hybrid DFT (HSE06) run on FrAgS (Cmcm), (010) surface, 13.7 Å film finished: electron affinity = 1.89 eV
DFT (LDA) run on Hf₂MnRh, slab model of the (110) surface, roughly 9 angstroms thick finished: density of states within about 0.2 eV of the Fermi level = 0.889 states/eV per atom, spin polarisation near the Fermi level = -44.19 %, largest spin moment on one atom = 2.221 μB
hybrid DFT (HSE06) run on ScSeS(010) surface (P1̄), t_film = 9.6 Å finished: surface energy = 0.23 J/m2
DFT-PBEsol run on KBiO₂(100) surface (C2/c), t_film = 12.8 Å finished: surface energy = 0.46 J/m2
SOGGA11 run on La2ZnO2 (I4/mmm), neutral O vacancy, 25-atom cell finished: density of states within about 0.4 eV of the Fermi level = 0.633 states/eV per atom
DFT (r2SCAN) run on InGaAl2P4 (Pmm2), neutral Al interstitial, 64-atom cell finished: largest shift of a host atom = 2.534 Å
DFT-PBEsol run on L12 TiPt₃ (Pm3̄m), Mo(Ti), 1 in every 8 substituted finished: substitution energy = 3.27 eV
DFT (r2SCAN) run on RuAgO₄(010) surface (P1̄), t_film = 4.8 Å finished: mean distance to the nearest neighbour = 1.795 Å, distance between the film's outermost nuclei = 3.681 Å, shortest distance between two atoms = 1.399 Å
r2SCAN+D3(BJ) run on VTe2 (R3m), sheet, 3 layers (remark: doubtful) finished: electron affinity = 5.04 eV
HSEsol run on Mn2ZrWO8 (Cmmm), (010) surface, 3.5 Å film (remark: not the ground state) finished: largest spin moment on one atom = 3.488 μB
hybrid DFT (HSE06) run on Cu₄MnTe₄ (I4̄2m) finished: largest spin moment on one atom = 4.222 μB
DFT (r2SCAN) run on Mo4CoGaS8 (F-43m) finished: formation energy = -0.84 eV/atom
PET-MAD-S 1.6 (machine-learned potential) run on HfPd₄Zn₅ (P4/mmm) finished: volume = 14.6 Å³/atom
rMS-RPBEl run on CuGa₃Al₂O₈ (Imm2), N(O) (next to 2 Al and 2 Ga), 1 in every 16 substituted (remark: doubtful: it includes the strain energy of another functional's geometry) finished: substitution energy = 2.49 eV
r2SCAN+D3(BJ) run on Nb₄ZnSi (P4/mcc), neutral V(Si), 24 atoms/cell finished: density of states within about 0.4 eV of the Fermi level = 0.743 states/eV per atom
mTASK run on carbon dioxide (C2) (remark: doubtful) finished: hole mass (harmonic mean over directions) = 3.245 m_e
HSE06+D3(BJ) run on HfZr₃Se₆Te₂ (P3m1), P(Se) (site 2 of 6), 1 in every 18 substituted finished: density of states within about 0.4 eV of the Fermi level = 0.083 states/eV per atom
PBEsol+SOC run on VTe₂H (R3m), neutral Vac(H), 28 atoms/cell finished: net spin moment of the cell = 0.996 μB, largest spin moment on one atom = 0.309 μB, largest orbital moment on one atom, in size = 0.014 μB
MS2 run on Ba2AlTe4 (P21/m) (remark: doubtful: the k-points may have missed a band edge, or a crossing of bands) finished: density of states within about 0.4 eV of the Fermi level = 0.033 states/eV per atom
hybrid DFT (HSE06) run on Zr2C (C2/m), S substituting for C, 1 in 12 finished: density of states within about 0.4 eV of the Fermi level = 0.485 states/eV per atom
DFT-PBEsol run on Mn₃Fe₄(101) surface (I4/mmm), t_film = 8.2 Å finished: work function = 4.04 eV
hybrid DFT (HSE06) run on IrBiSe (P213), Te substituting for Bi, 1 in 8 (remark: doubtful: it includes the strain energy of another functional's geometry) finished: substitution energy = 0.46 eV
DFT (r2SCAN) run on Sr4Mg3Zn2 (C2/m), (110) surface, 12.8 Å film finished: work function = 2.54 eV
hybrid DFT (HSE06) run on LiLuTe2 (P-3m1) finished: lattice constant a = 4.243 Å, lattice constant c = 7.076 Å, density = 6.579 g/cm³, mean distance to the nearest neighbour = 3.016 Å, mean distance from Li to its 6 nearest neighbours = 3.011 Å